Simulation summary

Q: What does GGA-PBEsol give for intermetallic Ti₃TaZn₂ in P3̄m1, No. 164?
A: The D(E) averaged from about 0.2 eV below to about 0.2 eV above EF is 1.241 states/eV per atom, the polycrystalline shear modulus in the Voigt-Reuss-Hill approximation is 56.79 GPa, the polycrystalline Young's modulus (Hill) is 149.7 GPa, the elastic stiffness c11 is 218.7 GPa, the elastic stiffness c12 is 119.5 GPa and the elastic stiffness c13 is 76.47 GPa.

Q: What does GGA-PBEsol give for zirconium tantalum silicide (ZrTaSi₂) in P2₁/m, No. 11?
A: The intrinsic resistivity at 300 K is 37 μΩ·cm.

Task: estimate the GGA-PBEsol result for SrLa2Hg3 in P4/mmm.
Answer: elastic stiffness c33 69.16 GPa, elastic stiffness c44 24.83 GPa, polycrystalline Poisson's ratio ν (Hill average) 0.316, longitudinal acoustic velocity (polycrystalline average) 2.811 km/s, polycrystalline transverse sound velocity 1.459 km/s and Debye temperature ΘD from the average sound velocity 158.2 K

Task: estimate the PET-OMat-S (machine-learned potential) result for gold zinc germanide (Au₄ZnGe₂) in P4/mmm, No. 123.
Answer: B0 87 GPa

Q: What does vdW-DF-cx give for intermetallic Nb₂TaMo₂ in I4/mmm, No. 139?
A: The D(E) averaged from about 0.2 eV below to about 0.2 eV above EF is 0.783 states/eV per atom.

Q: What does SevenNet-0 (machine-learned potential) give for vanadium iron antimonide (VFeSb) in P6₃/mmc, No. 194 (-1.5% axial strain in the [11̄00] direction) (remark: doubtful: the cells may differ in a second way, such as a distortion that only some of them made, so their differences needn't come from the stated change)?
A: The V/N is 15 Å3/atom.

Task: estimate the v2-sregTM result for Mg3Mn3Se4Te2 in P3m1 (+3% biaxial strain in the (0001) plane) (remark: not the ground state).
Answer: largest local magnetic moment (spin contribution) 4.427 μB

Task: estimate the r²SCAN result for intermetallic HfZr₂Rh₆Ga₃ in Immm, No. 71 (at p = 7.5 GPa).
Answer: longest Ga–neighbour distance in the first coordination sphere 2.950 Å and volume change -3.412 %

Task: estimate the GGA-PBEsol result for GaAl2As2Sb in I-4m2.
Answer: wavenumber of the lowest-lying optical phonon at the Brillouin zone centre (negative if imaginary) 63.35 cm^-1

Task: estimate the rVV10 result for PtSe2Cl6 in P-1.
Answer: V/N 27 Å3/atom

Task: estimate the LDA result for intermetallic Zr₆ZnSn in Pm3̄, No. 200.
Answer: D(E) averaged from about 0.2 eV below to about 0.2 eV above EF 1.106 states/eV per atom

Task: estimate the LDA result for MoSnPt2Se8 in P2/m (remark: doubtful: it includes the strain energy of another functional's geometry).
Answer: ΔHf -0.3 eV per atom

Task: estimate the HSE result for intermetallic Rh₃Cu₆InSn₂ in C2/m, No. 12.
Answer: V/N 14 Å3/atom

Q: What does optB88-vdW give for intermetallic TiIr₃ in Pm3̄m, No. 221 (fixed TiNi₃ cell)?
A: The D(E) averaged from about 0.2 eV below to about 0.2 eV above EF is 0.489 states/eV per atom and the mean Fermi velocity ⟨vF⟩ is 6.459 10⁵ m/s.

Q: What does PET-OMAD-S (machine-learned potential) give for niobium silicide (Nb₂Si) in P6̄2m, No. 189?
A: The V/N is 16 Å3/atom.

Task: estimate the GGA-PBEsol result for MgZn₅S₄Se₂ in P3m1, No. 156.
Answer: elastic stiffness c13 41.97 GPa, elastic stiffness c33 127.8 GPa, elastic stiffness c44 21.64 GPa, polycrystalline Poisson's ratio ν (Hill average) 0.324, longitudinal acoustic velocity (polycrystalline average) 5.003 km/s and polycrystalline transverse sound velocity 2.552 km/s

Task: estimate the GGA-PBEsol result for beryllium zinc sulfide (BeZnS₂) in Pmn2₁, No. 31 (remark: doubtful).
Answer: directional harmonic mean hole mass ⟨1/mh*⟩⁻¹ 0.712 m_e

Task: estimate the PET-OMat-S (machine-learned potential) result for IrPdGeSi in Pmn21.
Answer: B0 168 GPa

Task: estimate the r²SCAN result for magnesium selenide (MgSe₂) in Pnnm, No. 58 (fixed MgTe₂ cell) (remark: without LO-TO splitting).
Answer: highest optical phonon frequency at Γ 237 cm^-1

Task: estimate the DD-PBE0 result for potassium silver platinum fluoride (KAgPtF₆) in P312, No. 149.
Answer: calculated smallest valence-to-conduction band gap at the same k-point 6.906 eV

Task: estimate the r²SCAN result for lithium silver scandium telluride (LiAgSc₂Te₄) in I4̄, No. 82.
Answer: ΔHf -1.0 eV per atom

Task: estimate the r²SCAN result for Al6P2AsSb3 in P3m1.
Answer: wavenumber of the lowest-lying optical phonon at the Brillouin zone centre (negative if imaginary) 39.18 cm^-1

Q: What does LDA give for rubidium cadmium indium fluoride (RbCdInF₆) in P312, No. 149?
A: The calculated smallest valence-to-conduction band gap at the same k-point is 4.172 eV.

Task: estimate the HSE result for intermetallic FeCd₂Ag in P4/mmm, No. 123 (remark: doubtful: the cells may differ in a second way, such as a distortion that only some of them made, so their differences needn't come from the stated change).
Answer: wavenumber of the lowest-lying optical phonon at the Brillouin zone centre (negative if imaginary) 69.70 cm^-1

Q: What does r²SCAN give for cesium magnesium arsenide (CsMg₄As₃) in P4/mmm, No. 123?
A: The elastic stiffness c13 is 11.01 GPa, the elastic stiffness c33 is 43.30 GPa, the elastic stiffness c44 is 11.40 GPa, the polycrystalline Poisson's ratio ν (Hill average) is 0.224, the longitudinal acoustic velocity (polycrystalline average) is 4.040 km/s and the polycrystalline transverse sound velocity is 2.409 km/s.

Task: estimate the N12 result for FeAsTe in P21/c.
Answer: calculated energy band gap 0.7 eV

Q: What does HSE give for yttrium niobium oxide (YNbO₄) in P2/c, No. 13 (uniaxial strain ∥ [100]: +2.4%, transverse dimensions constant)?
A: The average nearest-neighbor distance is 1.970 Å, the min. O–1NN distance is 1.852 Å and the longest O–neighbour distance in the first coordination sphere is 1.974 Å.

Q: What does PET-OMAD-S+D3(BJ) (machine-learned potential) give for titanium mercury chloride (Ti₂HgCl₄) in C2/m, No. 12?
A: The B0 is 22 GPa.

Q: What does r²SCAN give for ZnTl₂SiP₄ in I4̄2m, No. 121?
A: The wavenumber of the lowest-lying optical phonon at the Brillouin zone centre (negative if imaginary) is 56.80 cm^-1.

Task: estimate the r²SCAN result for CdZnHg4Se4Te2 in Cm (at 4 GPa).
Answer: V/N 28 Å3/atom

Task: estimate the HSE result for ordered Mg₀.₇₅Cd₀.₂₅O in Cmmm, No. 65 (at p = 10 GPa).
Answer: calculated energy band gap 4.2 eV

Task: estimate the GGA-PBEsol result for Cd₄Zn₂S₃Se₃ in P3m1, No. 156 (remark: without LO-TO splitting).
Answer: highest optical phonon frequency at Γ 319 cm^-1